Calculations on an O atom (bonded to 1 Si at 1.72 Å and 2 Al at 1.84 Å; bonded to the added Si; 3.9 Å into the amorphous Al2O3 from the electrode's outer plane) at Si on Al's site (2.9 Å into the amorphous Al2O3 from the electrode's outer plane) in a stack of amorphous Al2O3 between TaN(001) electrodes with 4.8 more O per nm² with LAK ΔSCF on r2SCAN geometries (remark: atoms' shifts narrowly missed their lab check; one small model of the interface; the stack has a lower, rebuilt form) yield a core-level O 1s binding-energy shift (relative to the same atom without the defect) of 0.93 eV.
With DD-PBE0 on HSE06 geometries, we obtain for Tc(Al) in wurtzite AlN [P6_3mc, hexagonal] (charge -1, spin 5/2, about C3v symmetry, nucleus: N with 4 Al at 1.89 to 1.90 Å, 3.16 Å from the atom with the most spin) an isotropic ¹⁴N hyperfine coupling a of 2.32 MHz, an axial ¹⁴N hyperfine coupling b (A∥ = a + 2b) of 0.36 MHz, a quadrupole coupling eQVzz/h of ¹⁴N of -0.05 MHz and a net spin on the atom (in its Voronoi cell) of 0.033 electrons.
Calculations on O on N's site (in the electrode's outer plane against the amorphous HfO2; nearest its centre are O at 0.0 Å, Ti at 2.1 Å and Ti at 2.2 Å) in a stack of a-HfO2/a-SiO2 between TiN(001) electrodes with 1.7 extra O atoms per nm² with PBEsol on r2SCAN geometries (remark: atoms' shifts narrowly missed their lab check; one small model of the interface; the stack has a lower, rebuilt form) yield an initial-state N 1s binding-energy shift caused by the defect (mean over 4 atoms 3.0 Å from the defect's centre) of 0.02 eV.
With r2SCAN ΔSCF, we obtain for an O atom (neighbours In at 2.08 Å (which has 5 O), In at 2.16 Å (5 O), In at 2.34 Å (6 O); 2.19 Å from the defect) at an O vacancy holding two H (charge 0; as two H on metals; the missing O was bonded to 2 In, 1 Ga and 1 Zn; nearest metals Zn at 1.7 Å, Ga at 2.0 Å, In at 2.8 Å, In at 2.8 Å and In at 3.2 Å) in amorphous In-Ga-Zn-O (In:Ga:Zn = 3:2:1) (remark: not checked against measurements; a learned potential made the glass; includes a lasting rearrangement of the glass) a core-level O 1s binding-energy shift (relative to its element's mean in the defect-free film) of 0.09 eV.
With spin-polarized r2SCAN+rVV10 on geometries relaxed without spin, we obtain for a hexagonal wurtzite Al0.67Sc0.33N(0001) slab between the Ti-terminated (111) surfaces of two TiN electrodes shorted together (8 cation planes thick, ordered alloy with zigzag chains of the rarer cation, rock-salt TiN strained to fit the film, single domain, with 1/3 O added for each outermost cation at its top interface, at the top electrode) (remark: the same calculation in r2SCAN+rVV10 missed its lab check; the electrode is strained by up to 5.6%; an interface reacted; sensitive to spin; carriers spilled into the film in r2SCAN+rVV10, so barriers and fields reflect a pinned band edge, not the interface; includes any change in the interface's bonding) a change in the electron barrier on polarization switching (pointing away from the electrode minus toward it) of -1.69 eV.
With PBEsol ΔSCF on r2SCAN+rVV10 geometries, we obtain for a C atom (in C3H7AlO; bonded to 3 H and C; one of 2 alike) of the adsorbed product of the step O-H* + O-AlMe(OiPr)* → (O)2Al(OiPr)* + CH4 (earlier: AlMe2(OiPr) monomer binds at O-H and loses Me as CH4) on hydroxylated hexagonal La2O3(0001), with 10.0 OH per nm² (coverage 0.83 per nm²) (remark: not checked against measurements; one of several forms of this termination; the surface is metastable, as it has a lower form; the product may have lower forms; a little less sure, as it converged slowly) a core-level C 1s binding-energy shift (relative to C bonded to 3 H and C in gaseous AlMe2(OiPr)) of -1.20 eV.
With rev-vdW-DF2, we obtain for SiHCl2 adsorbate on tetragonal MoSi2(112) (Si termination) precovered with PF3 at 4.0 nm⁻² (supercell area of 1.24 nm²) (remark: an adsorbed state may be short-lived; the layer has a lower arrangement that the search missed; the search may have missed a lower arrangement of the layer) a shortest bond from adsorbate Si to surface Si of 2.40 Å, a longest Cl-Si bond length within the adsorbate of 2.11 Å and a Si-H bond length within the adsorbate of 1.50 Å.
With DD-PBE0 on HSE06 geometries, we obtain for a nearest-neighbor Al(B)–C(B) pair in h-BN (q = 0, S = 1/2, approximately C1 symmetry, experimental lattice) a net spin on all the Al atoms of 0.02 electrons, a net spin on all the B atoms of 0.28 electrons, a net spin on all the C atoms of 0.54 electrons and a net spin on all the N atoms of 0.16 electrons.
Calculations on the reaction O-H* + Ti(C5Me5)(OMe)3 → O-Ti(C5Me5)(OMe)2* + MeOH (first ligand exchange) on hydroxylated α-Al2O3(0001) (15.3 bridging OH nm⁻²) (cell area 1.37 nm²) with RPBE//r2SCAN+rVV10 (remark: r2SCAN+rVV10 missed its lab check on barriers; other bonds change too) yield a reverse barrier (from the adsorbed products) of 0.91 eV.
With r2SCAN on r2SCAN+rVV10 geometries, we obtain for the reaction In-O + CH3OH → In-OCH3 + H-O of one molecule with one In-O bond in amorphous In2O3 (at one 2.16 Å bond picked as typical, with the attacked In bonded to 6 O, and the leaving O to 4 In at angles of 100°, 110° and 127° to the bond) (remark: the same calculation in r2SCAN+rVV10 missed its lab check on reaction energies; a learned potential made the glass; other bonds change too; the search is unsure in glasses with a metal; the molecule falls apart with no barrier; includes a lasting rearrangement of the glass) a reaction energy (from the free gas and the empty glass, negative if favourable) of 3.57 eV.
With r2SCAN+rVV10, we obtain for a (110)-cut slab of alpha-PbO2-type GeO2 (Pbcn) with 2 cationic layers and vacuum on both sides (hkl relative to a 4.3 Å × 5.3 Å × 4.8 Å cell, unpassivated) (remark: not checked against measurements; the k-mesh can miss a band edge) an ionisation energy (mean of both faces) of 8.07 eV, an electron affinity (mean of both faces) of 5.38 eV and a calculated band gap (counting any surface states) of 2.69 eV.
With optB88-vdW//rev-vdW-DF2, we obtain for the AlH(CH3)2I* → Al(CH3)2I* + H* step on a θ-CuAl2(101) slab with mixed Al/Cu termination (remark: the same calculation in rev-vdW-DF2 missed its lab check; a bond is so stretched that an adsorbate may be little more than its pieces; the barrier may be far too high, as the path may not begin at the reactant's lowest pose; the path may not begin at the reactant's pose; no saddle was found on the path) an energy of the proposed path's top above the adsorbed reactant of 0.29 eV.